Simulation summary

OH adlayer on the Al/Cu-terminated (001) surface of η2-CuAl (axis setting b < c < a), periodic surface cell of 1.23 square nanometres | RPBE//rev-vdW-DF2 (remark: not checked against measurements; the surface itself rearranges; at best metastable in rev-vdW-DF2; may be far too high, as forms that rebuild the surface were set aside) | E_f per adsorbate at 13.0 nm⁻² (average, referenced to H2O(g) and H2(g)): -0.76 eV
an adlayer of C2H5 on Al-terminated D023-ZrAl3(110), 1.47 nm² cell | r2SCAN+rVV10//rev-vdW-DF2 (remark: not checked against measurements; the surface itself rearranges; at best metastable in rev-vdW-DF2; may be far too high, as forms that rebuild the surface were set aside) | E_f per adsorbate at 8.8 nm⁻² (average, referenced to CH4(g) and H2(g)): 1.73 eV | E_f per adsorbate at 10.2 nm⁻² (average, referenced to CH4(g) and H2(g)): 2.00 eV
CH3C overlayer on Rh(100), periodic surface cell of 1.16 square nanometres | r2SCAN+rVV10//rev-vdW-DF2 (remark: a forced packing, past saturation) | E_f per adsorbate at 11.2 nm⁻² (average, referenced to CH4(g) and H2(g)): 1.90 eV | E_f per adsorbate at 12.0 nm⁻² (average, referenced to CH4(g) and H2(g)): 2.25 eV
adlayer of CuCp on Al/Cu-terminated θ-CuAl2(101), periodic surface cell of 1.88 square nanometres | r2SCAN+rVV10//rev-vdW-DF2 (remark: not checked against measurements; at best metastable in rev-vdW-DF2) | adlayer formation energy per adsorbate at 1.6/nm², with bulk Cu, gaseous CH4 and gaseous H2 as reference states: 5.77 eV | adlayer formation energy per adsorbate at 2.1/nm², with bulk Cu, gaseous CH4 and gaseous H2 as reference states: 5.83 eV | adlayer formation energy per adsorbate at 3.7/nm², with bulk Cu, gaseous CH4 and gaseous H2 as reference states: 6.08 eV